{"compound": "gamma-Mg₂SiO₄", "system": "palladium-on-silicon substitution (PdSi), substituted fraction x = 1/8", "method": "DFT-r2SCAN", "a [Å]": 8.133, "avg. dopant–NN distance (4 neighbors) [Å]": 1.974, "volumetric strain based on volume per atom [%]": 2.671}
{"compound": "BaGe₂", "space_group": "P6/mmm, No. 191", "method": "DFT-PBEsol", "remark": "doubtful", "DOS within ~0.4 eV of EF [states/eV per atom]": 0.517}
{"compound": "Au2Ga5", "system": "(001) film, about 10 Å thick (on the ordered crystal's own axes), with Hg for the outermost Au", "method": "DFT-PBEsol", "work function [eV]": 4.21}
{"compound": "Ru₂Ge", "space_group": "Pnma, No. 62", "method": "PET-OMat-S (machine-learned potential)", "Voigt–Reuss–Hill shear modulus [GPa]": 85.60, "VRH Young's modulus [GPa]": 228.1, "ω_max(Γ) of the simulation cell [cm⁻¹]": 274.9, "ν (Hill average)": 0.332, "longitudinal wave velocity of the polycrystalline aggregate [km s⁻¹]": 5.604, "aggregate shear-wave velocity VS [km s⁻¹]": 2.810}
{"compound": "Ga₅InTe₄S₂", "space_group": "Cm, No. 8", "system": "freestanding sheet, number of layers: 3", "method": "HISS", "CBM effective mass [m_e]": 0.31}
{"compound": "Cu₂Pt₃Ba", "space_group": "P6/mmm, No. 191", "method": "vdW-DF2", "DOS within ~0.4 eV of EF [states/eV per atom]": 0.494}
{"compound": "pyrite IrO₂", "system": "germanium-on-oxygen substitution (GeO), substituted fraction x = 1/32", "method": "DFT (LDA)", "remark": "doubtful: it includes the strain energy of another functional's geometry", "substitutional energy [eV]": 4.79}
{"compound": "Pd₃Pt₄Ru", "space_group": "I4/mmm, No. 139", "system": "(100) surface plane, t_film = 3.9 Å", "method": "DFT-HSE06", "DOS within ~0.2 eV of EF [states/eV per atom]": 0.917}
{"compound": "TiZr₂Mg", "space_group": "P4/mmm, No. 123", "method": "MACE-MPA-0 (machine-learned potential)", "remark": "without LO-TO splitting", "ω_max(Γ) [cm⁻¹]": 223}
{"compound": "AlNaRb₂H₆", "space_group": "Fm-3m, No. 225", "system": "neutral hydrogen self-interstitial (Hᵢ), pure-element reservoirs, 40-atom supercell", "method": "PBEsol+D3(BJ)", "remark": "doubtful: it includes the strain energy of another functional's geometry", "E_f [eV]": 1.68}
{"compound": "Ir₃Cr", "space_group": "Pm-3m, No. 221", "method": "HSEsol", "DOS within ~0.4 eV of EF [states/eV per atom]": 0.514, "spin polarization near EF [%]": 35.77, "max. atomic spin moment ms [Bohr magnetons]": 2.866}
{"compound": "V12AlSn3", "space_group": "Fm-3", "method": "DFT-PBEsol", "DOS within ~0.4 eV of EF [states/eV per atom]": 1.293, "Voigt–Reuss–Hill shear modulus [GPa]": 27.54, "VRH Young's modulus [GPa]": 78.41, "ω_max(Γ) of the simulation cell [cm⁻¹]": 389.6, "excess enthalpy over a mechanical mixture of Pm-3n V₃Sn and Pm-3n V₃Al [meV atom⁻¹]": -10.12, "ν (Hill average)": 0.424}
{"compound": "WRuO₅", "space_group": "Pmma, No. 51", "system": "(100) surface plane, t_film = 7.7 Å", "method": "DFT-PBEsol", "surface energy per unit area [J/m2]": 0.89}
{"compound": "RbK2I3", "space_group": "Immm", "system": "(100) surface, 10.0 Å film", "method": "DFT-HSE06", "mean distance to the closest neighbouring atom [Å]": 3.485, "z_max − z_min of the slab's atomic positions [Å]": 7.763, "minimum interatomic distance [Å]": 3.423}
{"compound": "Sr2Pd2Ag", "space_group": "P4/mbm", "method": "r²SCAN+rVV10", "DOS within ~0.4 eV of EF [states/eV per atom]": 0.425}
{"compound": "ReMoTiS₆", "system": "neutral molybdenum on the sulfur site (MoS) (next to 1 Re and 2 Ti) in a sheet, supercell of 27 atoms", "method": "DFT-PBEsol", "DOS within ~0.4 eV of EF [states/eV per atom]": 0.170}
{"compound": "AlIn₆As₄Sb₃", "space_group": "R3m, No. 160", "system": "neutral indium-site vacancy (VIn) (site 1 of 6), supercell of 42 atoms", "method": "HISS", "remark": "doubtful", "M_tot per cell [Bohr magnetons]": 0.500, "max. atomic spin moment ms [Bohr magnetons]": 0.356}
{"compound": "Ag2ClBr", "space_group": "Fmm2", "system": "(010) surface, 5.9 Å film", "method": "MGGAC", "electron affinity [eV]": 3.66}
{"compound": "Hg₂CdSTe₂", "space_group": "Cmc2₁, No. 36", "method": "Stillinger-Weber (force field)", "Voigt–Reuss–Hill shear modulus [GPa]": 19.30, "VRH Young's modulus [GPa]": 51.07, "ν (Hill average)": 0.323, "longitudinal wave velocity of the polycrystalline aggregate [km s⁻¹]": 3.191, "aggregate shear-wave velocity VS [km s⁻¹]": 1.630, "θD from the mean sound velocity [K]": 174.0}
{"compound": "AlCoRh₂", "system": "(11-20)-oriented slab, thickness ~8 Å, Pt replacing the outermost Al atoms", "method": "DFT-HSE06", "remark": "doubtful", "work function [eV]": 4.51}
{"compound": "AlMn₃V₂", "space_group": "P4/mmm, No. 123", "system": "(101) surface plane, t_film = 8.2 Å", "method": "PBEsol+DMFT", "largest local d moment surviving at long times in the paramagnet [Bohr magnetons]": 3.650, "highest instantaneous on-site magnetic moment of the d electrons [Bohr magnetons]": 3.768}
{"compound": "Mo₃TiSTe₇", "space_group": "Pm, No. 6", "system": "bromine-on-tellurium substitution (BrTe) (site 1 of 7), substituted fraction x = 1/14", "method": "DFT (LDA)", "substitutional energy [eV]": -0.36}
{"compound": "MnBaN₃", "system": "(100)-oriented slab, ~8 Å thick, indexed on the ordered crystal's axes, outermost Mn replaced by Re", "method": "DFT-HSE06", "DOS within ~0.2 eV of EF [states/eV per atom]": 0.354}
{"compound": "RuSr₂H₆", "space_group": "Fm-3m, No. 225", "system": "(110) surface plane, t_film = 10.6 Å", "method": "DFT-HSE06", "electron affinity [eV]": 1.69}
{"compound": "ordered Mg₀.₂Zn₀.₈Se", "space_group": "I-4, No. 82", "system": "(100) surface plane, t_film = 13.5 Å", "method": "HSEsol", "IP [eV]": 6.36}
{"compound": "Cr₃InMg₂S₈", "space_group": "R-3m, No. 166", "system": "phosphorus-on-sulfur substitution (PS) (next to 3 Cr and 1 Mg), substituted fraction x = 1/16", "method": "r²SCAN+rVV10", "remark": "not the ground state", "M_tot per cell [Bohr magnetons]": 17, "max. atomic spin moment ms [Bohr magnetons]": 2.895}
{"compound": "PbSr₂Ge₂", "space_group": "Cmmm, No. 65", "system": "(100) surface plane, t_film = 8.1 Å", "method": "DFT-PBEsol", "calculated energy band gap [eV]": 0.00}
{"compound": "AlGa₃BAs₅", "space_group": "Imm2, No. 44", "system": "(100) surface plane, t_film = 7.7 Å", "method": "DFT-r2SCAN", "surface energy per unit area [J/m2]": 0.71}
{"compound": "Ru2FeAl", "space_group": "R-3m", "system": "Mn substituting for Ru, 1 in 16", "method": "PET-OMat-S (machine-learned potential)", "substitutional energy [eV]": 0.49}
{"compound": "NbZr₂HfN₄", "space_group": "P2/m, No. 10", "system": "chlorine-on-nitrogen substitution (ClN) (next to 2 Hf, 1 Nb and 3 Zr), substituted fraction x = 1/16", "method": "HSE12s", "DOS within ~0.4 eV of EF [states/eV per atom]": 0.255}
{"compound": "NiRhVTa₅", "space_group": "Pmm2, No. 25", "method": "PET-OMat-S (machine-learned potential)", "compression modulus [GPa]": 202}
{"compound": "Pb₆STe₅", "space_group": "P-1, No. 2", "system": "neutral sulfur on the tellurium site (STe) (site 3 of 3), pure-element reservoirs, 24-atom supercell", "method": "SCAN+rVV10", "remark": "doubtful: it includes the strain energy of another functional's geometry", "E_f [eV]": -0.30}